Simulation summary

With SOGGA, we obtain for monoclinic RhCo5Ni [Cm] a magnetization M of 1.37 μ_B/atom.

Calculations on tetragonal TbCuSb2 [P4/nmm] with r2SCAN yield a magnetization M of 1.48 μ_B/atom.